Simulation summary

At the r²SCAN level, an O atom (bonded to 2 Ga and 2 Zn; 2.77 Å from the defect) at an O vacancy holding one H (charge +1; as H on metal; the missing O was bonded to 2 In and 2 Zn; nearest metals In at 2.0 Å, Zn at 2.2 Å, In at 2.3 Å, Zn at 2.6 Å and In at 3.4 Å) in amorphous In-Ga-Zn oxide (In:Ga:Zn = 4:2:3) (remark: such values missed their lab check; a learned potential made the glass) shows a ¹⁷O quadrupolar coupling constant C_Q of 3.01 MHz and an EFG tensor asymmetry of 0.61.
At the HSE06 on r2SCAN geometries level, an O atom (bonded to 3 In and 1 Zn at 2.00 to 2.26 Å) in amorphous indium gallium zinc oxide with an atomic ratio of In:Ga:Zn = 2:1:1 (defect-free, melt-quenched sample 3) (remark: such values missed their lab check; a learned potential made the glass) shows a ¹⁷O quadrupolar coupling constant C_Q of 3.36 MHz.
According to LAK on r2SCAN geometries, an O atom (bonded to 1 In, 1 Ga and 1 Zn; 3.80 Å from the defect) at an O vacancy (charge +2; the missing O was bonded to 1 In, 2 Ga and 1 Zn; nearest metals Ga at 2.3 Å, In at 2.4 Å, Ga at 2.5 Å, Ga at 2.8 Å and Zn at 2.9 Å) in InGaZnO4 in the amorphous state (remark: such values missed their lab check; a learned potential made the glass; the sign means little, as η is near 1) has a ¹⁷O quadrupolar coupling constant C_Q of -4.14 MHz.
At the LAK on r2SCAN geometries level, an O atom (bonded to 2 In and 1 Ga; 3.35 Å from the defect) at interstitial H (charge -1; as a hydroxyl; nearest metals Zn at 2.4 Å, Ga at 2.5 Å, In at 2.6 Å, In at 2.7 Å and In at 2.8 Å) in amorphous indium gallium zinc oxide with an atomic ratio of In:Ga:Zn = 5:1:3 (remark: such values missed their lab check; a learned potential made the glass; metals trap two of the electrons, and in HSE06 such forms are almost never as stable as charge +1) shows a ¹⁷O quadrupolar coupling constant C_Q of 4.47 MHz.
According to HSE06 on r2SCAN geometries, an O atom (bonded to 4 In; 3.87 Å from the defect) at an O vacancy (charge 0; the missing O was bonded to 3 In and 1 Ga; nearest metals In at 2.1 Å, In at 2.1 Å, Ga at 2.2 Å, In at 2.4 Å and In at 2.6 Å) in amorphous indium gallium zinc oxide with an atomic ratio of In:Ga:Zn = 3:1:1 (remark: such values missed their lab check; a learned potential made the glass; it may ionize in a larger cell) has a ¹⁷O quadrupolar coupling constant C_Q of -2.24 MHz.
According to HSE06 on r2SCAN geometries, an O atom (bonded to 3 Ga at 1.85 to 1.91 Å) in amorphous GaZnO_x (Ga/Zn = 5/1) (defect-free, melt-quenched sample 2) (remark: such values missed their lab check; a learned potential made the glass) has a ¹⁷O quadrupolar coupling constant C_Q of 6.17 MHz.
At the HSE06 on r2SCAN geometries level, an O atom (bonded to 1 In, 1 Ga and 1 Zn; 3.56 Å from the defect) at interstitial H (charge +1; as a hydroxyl; nearest metals Zn at 2.5 Å, In at 2.7 Å, Zn at 2.8 Å, Ga at 3.0 Å and Zn at 3.0 Å) in amorphous indium gallium zinc oxide with an atomic ratio of In:Ga:Zn = 1:3:2 (remark: such values missed their lab check; a learned potential made the glass) shows a ¹⁷O quadrupolar coupling constant C_Q of 3.64 MHz.
According to r²SCAN, an O atom (neighbours In at 2.09 Å (which has 5 O), In at 2.10 Å (6 O), Zn at 2.15 Å (5 O), Zn at 2.15 Å (4 O); 2.5 Å from the defect) at interstitial H (charge -1; as H on metal; nearest metals Zn at 1.7 Å, Zn at 1.7 Å, Zn at 1.8 Å, Zn at 2.8 Å and In at 3.2 Å) in amorphous In-Zn oxide (In:Zn = 1:2) (remark: such values missed their lab check; a learned potential made the glass; it may ionize in a larger cell; usually not the lowest form at this charge) has a ¹⁷O quadrupolar coupling constant C_Q of -3.68 MHz and an EFG tensor asymmetry of 0.23.